Computed values

According to r2SCAN+rVV10, RbSn2Cl5 (I4/mcm, No. 140) has a net moment of 0.00 μB per atom.